L11 PdAg in R-3m | DFT-PBEsol | density of states N(E) averaged over approximately E_F ± 0.4 eV: 0.511 states/eV per atom
ReMo2S3Se2Te in Cm | rVV10 | density of states N(E) averaged over approximately E_F ± 0.4 eV: 0.585 states/eV per atom | Hill-averaged shear modulus G_H: 23.24 GPa | Young's modulus E in the Hill approximation: 58.20 GPa | ω_max(Γ) of the simulation cell: 373.6 cm⁻¹ | VRH Poisson's ratio: 0.252
C2 Ta1 Zr1 in P-3m1 | DFT-PBEsol | density of states N(E) averaged over approximately E_F ± 0.4 eV: 0.256 states/eV per atom
Ag1 Li1 Pd6 Pt4 in I4/mmm | DFT (r2SCAN) | density of states N(E) averaged over approximately E_F ± 0.4 eV: 1.210 states/eV per atom
Fe1 Ir3 in Fmmm | mBEEF | density of states N(E) averaged over approximately E_F ± 0.4 eV: 0.746 states/eV per atom | spin polarization P close to the Fermi level: 5.04 % | largest on-site spin moment: 3.094 μB
As1 Ta1 Y1 in I4/mmm | DFT (r2SCAN) (remark: doubtful) | density of states N(E) averaged over approximately E_F ± 0.4 eV: 0.552 states/eV per atom
ordered Zr0.5Ti0.5Se2 in P2/m | DFT (LDA) | density of states N(E) averaged over approximately E_F ± 0.4 eV: 0.296 states/eV per atom
Mg2HfZr7Zn2 in I4mm | rVV10 | density of states N(E) averaged over approximately E_F ± 0.4 eV: 0.947 states/eV per atom
Hf1 Mn3 V2 in P4/mmm | DFT (r2SCAN) (remark: doubtful) | density of states N(E) averaged over approximately E_F ± 0.4 eV: 0.664 states/eV per atom | spin polarization P close to the Fermi level: -8.20 % | ω_max(Γ) of the simulation cell: 283.5 cm⁻¹ | largest on-site spin moment: 3.112 μB
Al4 Cu1 Rh3 in Im-3m | DFT (r2SCAN) | density of states N(E) averaged over approximately E_F ± 0.4 eV: 0.410 states/eV per atom | ω_max(Γ) of the simulation cell: 337.8 cm⁻¹
C3 Hf1 Ti2 in P-3m1, at 10 gigapascals | hybrid DFT (HSE06) | density of states N(E) averaged over approximately E_F ± 0.4 eV: 0.078 states/eV per atom
Zr2ZnIn in P4/mmm | hybrid DFT (HSE06) | density of states N(E) averaged over approximately E_F ± 0.4 eV: 0.688 states/eV per atom
Hf1 Pt1 in P4/nmm | DFT-PBEsol | density of states N(E) averaged over approximately E_F ± 0.4 eV: 0.801 states/eV per atom
Au | LDA+SOC | density of states N(E) averaged over approximately E_F ± 0.4 eV: 0.343 states/eV per atom
Ag3 O4 Sb1 in P-43n, -1% [110] uniaxial strain | DFT-PBEsol | density of states N(E) averaged over approximately E_F ± 0.4 eV: 0.386 states/eV per atom | energy difference ΔE with respect to the unstrained lattice: 0.003 meV per atom | tension-positive uniaxial stress: -0.354 GPa
LaCuZn2Ge in Fmm2 | GAM | density of states N(E) averaged over approximately E_F ± 0.4 eV: 0.458 states/eV per atom
B3 Ga4 Sb7 in R3m | DFT-PBEsol | density of states N(E) averaged over approximately E_F ± 0.4 eV: 0.090 states/eV per atom | Hill-averaged shear modulus G_H: 40.66 GPa | Young's modulus E in the Hill approximation: 101.2 GPa | elastic stiffness c11: 117.5 GPa | elastic stiffness c12: 38.02 GPa | elastic stiffness c13: 33.22 GPa
Fe6Al3VSi2 in Cmmm, +1.6% uniaxial strain along [001], other dimensions held | DFT-PBEsol | density of states N(E) averaged over approximately E_F ± 0.4 eV: 0.763 states/eV per atom | energy difference ΔE with respect to the unstrained lattice: 3.154 meV per atom | tension-positive uniaxial stress: 5.654 GPa
Mg10GdY in C2/m | DFT (r2SCAN) | density of states N(E) averaged over approximately E_F ± 0.4 eV: 0.517 states/eV per atom | spin polarization P close to the Fermi level: -1.57 % | ω_max(Γ) of the simulation cell: 253.2 cm⁻¹ | largest on-site spin moment: 7.664 μB | alloy formation enthalpy from the Cmmm parent compounds Mg5Y and Mg5Gd: -6.706 meV per atom
LaPtSb in Cmcm | DFT-PBEsol | density of states N(E) averaged over approximately E_F ± 0.4 eV: 0.455 states/eV per atom | ω_max(Γ) of the simulation cell: 199.1 cm⁻¹
Zr3Pd4P4 in I-42m | hybrid DFT (HSE06) | density of states N(E) averaged over approximately E_F ± 0.4 eV: 0.168 states/eV per atom
Ba1 Ni1 Si1 in P4/nmm | DFT-PBEsol | density of states N(E) averaged over approximately E_F ± 0.4 eV: 0.753 states/eV per atom
ordered Ag2ZnIn0.5Ga0.5 in Cmmm | hybrid DFT (HSE06) | density of states N(E) averaged over approximately E_F ± 0.4 eV: 0.242 states/eV per atom | ω_max(Γ) of the simulation cell: 163.2 cm⁻¹ | alloy formation enthalpy from the I4/mmm parent compounds Ag2ZnIn and Ag2ZnGa: 5.481 meV per atom
Co2AlSi in Immm | DFT (LDA) | density of states N(E) averaged over approximately E_F ± 0.4 eV: 0.615 states/eV per atom | spin polarization P close to the Fermi level: 2.83 % | largest on-site spin moment: 0.462 μB
C1 N5 Ti4 V2 in P3m1 | mBEEF | density of states N(E) averaged over approximately E_F ± 0.4 eV: 0.425 states/eV per atom
Au1 Cr2 Ir5 in I4/mmm | DFT (r2SCAN) | density of states N(E) averaged over approximately E_F ± 0.4 eV: 0.879 states/eV per atom | spin polarization P close to the Fermi level: 40.29 % | ω_max(Γ) of the simulation cell: 240.1 cm⁻¹ | largest on-site spin moment: 2.802 μB | alloy formation enthalpy from the Pm-3m parent compounds CrIr3 and CrAu3: 161.8 meV per atom
HfTi2S3 in P-62c | rev-vdW-DF2 | density of states N(E) averaged over approximately E_F ± 0.4 eV: 0.269 states/eV per atom
Co1 Hf1 Sc1 in Ima2 | DFT (r2SCAN) | density of states N(E) averaged over approximately E_F ± 0.4 eV: 1.007 states/eV per atom | ω_max(Γ) of the simulation cell: 244.9 cm⁻¹
Hf1 In1 Mg1 Zr1 in P2/m | HISS | density of states N(E) averaged over approximately E_F ± 0.4 eV: 0.592 states/eV per atom | alloy formation enthalpy from the P4/mmm parent compounds MgZr2In and MgHf2In: -9.002 meV per atom
Ca1 P1 Ru1 in P4/nmm | r2SCAN+SOC (remark: doubtful: the cell's symmetry or starting geometry may have kept it from a lower structure) | density of states N(E) averaged over approximately E_F ± 0.4 eV: 0.543 states/eV per atom
ordered ZrTaSi0.5Ge0.5 in Imma, +2% equibiaxial strain in (001) | DFT-PBEsol | density of states N(E) averaged over approximately E_F ± 0.4 eV: 0.467 states/eV per atom | energy difference ΔE with respect to the unstrained lattice: 15.82 meV per atom | mean biaxial stress (tension positive): 6.714 GPa
C1 Ga2 Rh2 Y1 in Fmmm | hybrid DFT (HSE06) | density of states N(E) averaged over approximately E_F ± 0.4 eV: 0.405 states/eV per atom | ω_max(Γ) of the simulation cell: 843.3 cm⁻¹